With WC, we obtain for tetragonal AgTi2 (#139) (uniaxial strain ∥ [100]: +1.5%) a D(E) averaged from about 0.2 eV below to about 0.2 eV above EF of 0.646 states/eV per atom and a mean carrier speed at the Fermi energy of 3.431 10⁵ m/s.
Calculations on cubic ordered Hf0.5Ti0.5Br3 (#225) with r²SCAN (remark: not the ground state) yield a D(E) averaged from about 0.2 eV below to about 0.2 eV above EF of 0.649 states/eV per atom, a spin polarization near the Fermi level of 100 %, a Hill-averaged shear modulus GH of 20.19 GPa, a Hill-averaged Young's modulus of 50.60 GPa, an elastic stiffness constant C11 of 84.78 GPa and an elastic stiffness constant C12 of 8.86 GPa.
Calculations on orthorhombic Ni2ZrCoSi4 (#25) (cell parameters taken from CoPtNi2Si4) with r²SCAN yield a D(E) averaged from about 0.2 eV below to about 0.2 eV above EF of 0.458 states/eV per atom.
Calculations on hexagonal AlCoMg2 (#194) with AM05 yield a D(E) averaged from about 0.2 eV below to about 0.2 eV above EF of 0.772 states/eV per atom.
With r2SCAN-L, we obtain for orthorhombic RuMo3Nb4 (#47) (+1% (001) biaxial strain) a D(E) averaged from about 0.2 eV below to about 0.2 eV above EF of 0.609 states/eV per atom.
With HISS, we obtain for tetragonal Pd4MnSc5 (#123) a D(E) averaged from about 0.2 eV below to about 0.2 eV above EF of 0.485 states/eV per atom, a spin polarization near the Fermi level of 4.31 % and a highest spin magnetic moment among all atomic sites of 4.455 μ_B.
With MGGAC, we obtain for orthorhombic Pt5Cr (#65) a D(E) averaged from about 0.2 eV below to about 0.2 eV above EF of 1.012 states/eV per atom, a spin polarization near the Fermi level of 38.39 % and a highest spin magnetic moment among all atomic sites of 3.124 μ_B.
With PBEsol+D4, we obtain for monoclinic Al3Te2Se2 (#12) a D(E) averaged from about 0.2 eV below to about 0.2 eV above EF of 0.212 states/eV per atom.